Computed values

crystal, system, method, remark, transition level above valence band of amorphous SiO2 (+1/0) [eV], transition level below conduction band of amorphous SiO2 (+1/0) [eV]
an O vacancy near the interface of SiO2 on the polar faces of 4H-SiC, "3.4 Å into the amorphous SiO2 from interface 1, the Si face, (0001), of 4H-SiC against SiO2, at a site bonded to 2 Si", hybrid DFT (HSE06), one site in one model; a metastable level; this method missed its lab check, 2.93, 4.54